formula & space group & method & result \\
\hline
LiBaSb & P6$_3$/mmc & DFT-PBEsol & E$_{form}$ -0.97 eV atom⁻¹ \\
rock-salt SrSe & Fm-3m & AM05 & harmonic mean of the directional hole effective masses 0.417 m_e \\